compound  space group  system  functional  remark  formation enthalpy [eV per atom]  expt.
Ac2SiBr2  P-3m1  -  r²SCAN+D3(BJ)  -  -1.7  -
Mg2PbSnTe4  P2/m  -  PET-OMAD-S (machine-learned potential)  -  -0.6  -
TiV$_{2}$Sn  P4$_{2}$/mmc, tetragonal  -  PBEsol  -  -0.2  -
TaMoS$_{2}$Te$_{2}$  Pm, monoclinic  isolated sheet, 1 monolayer  HSE06  doubtful: it includes the strain energy of another functional's geometry  -0.7  -
ZrSe2Cl2  C2/m  sheet, 1 layer  PET-OMAD-S+D3(BJ) (machine-learned potential)  -  -1.3  -
Mo3VSe4Te4  P3m1  -  LDA  doubtful: it includes the strain energy of another functional's geometry  -0.5  -
MgTiIrGa  F-43m, cubic  -  r2SCAN  -  -0.6  -
Ga$_{8}$SeS$_{7}$  Cm, monoclinic  -  rev-vdW-DF2  -  -0.7  -
ZrTaAu$_{8}$  Cmmm, orthorhombic  -  rev-vdW-DF2  -  -0.2  -
yttrium fluoroselenide (YSeF)  P6$_{3}$/mmc, hexagonal  -  vdW-DF2  doubtful: it includes the strain energy of another functional's geometry  -3.0  -
KY$_{2}$MnO$_{5}$  Immm, orthorhombic  -  r²SCAN+rVV10  -  -3.1  -
VH$_{4}$O$_{2}$I$_{2}$  C2/m, monoclinic  -  AM05  -  -0.9  -
Pt$_{5}$Ni$_{4}$  I4/mmm, tetragonal  -  PBEsol  -  -0.1  -
GaB$_{2}$As$_{2}$Sb  Imm2, orthorhombic  -  mBEEF  doubtful: it includes the strain energy of another functional's geometry  0.1  -
D024 ZrPt$_{3}$  -  -  r²SCAN+D3(BJ)+SOC  doubtful: it includes the strain energy of another functional's geometry  -1.1  formation enthalpy = -552 kJ/mol (298 K)
CsYbI$_{3}$  Pnma, orthorhombic  -  MACE-MPA-0 (machine-learned potential)  -  -1.8  -
ScPt$_{4}$Al$_{3}$  R-3m, rhombohedral  -  PBEsol  -  -1.1  -
RbNa$_{2}$Au$_{3}$Sb$_{2}$  R-3m, rhombohedral  -  PBEsol  -  -0.4  -
Ba$_{8}$Mg  I4/mmm, tetragonal  -  PET-OMat-S (machine-learned potential)  -  0.0  -
yttrium niobate (YNbO$_{4}$)  P2/c, monoclinic  -  BEEF-vdW  doubtful: it includes the strain energy of another functional's geometry  -3.2  -
copper aluminum diselenide (CuAlSe$_{2}$)  P4$_{2}$/m, tetragonal  -  PET-MAD-S 1.6 (machine-learned potential)  -  -0.6  -
In5N2AsSb2  Cm  -  HSE06  doubtful: it includes the strain energy of another functional's geometry  0.1  -
Cu2ZrF8  I422  -  r2SCAN  -  -2.8  -
RaFAt  P4/nmm, tetragonal  -  mBEEF  doubtful: it includes the strain energy of another functional's geometry  -3.1  -
Ca$_{6}$NiAs$_{2}$  P-62m, hexagonal  -  LDA  doubtful: it includes the strain energy of another functional's geometry  -0.6  -
V$_{4}$GaGeC$_{2}$  P-6m2, hexagonal  -  HSE06  doubtful: it includes the strain energy of another functional's geometry  -0.6  -
TaRhSi  Pnma  -  r2SCAN  -  -0.9  -
Pd$_{2}$AsTe  P2$_{1}$/c, monoclinic  -  AM05  doubtful: it includes the strain energy of another functional's geometry  -0.3  -
Y5GaGe3  Cm  -  MACE-MPA-0 (machine-learned potential)  -  -0.8  -
LaZn$_{3}$Si  I4mm, tetragonal  -  r2SCAN  -  -0.5  -
ThFr2I6  P-3m1  -  GAM  -  -1.5  -
K$_{2}$AgVS$_{4}$  Fddd, orthorhombic  -  LDA  doubtful: it includes the strain energy of another functional's geometry  -1.1  -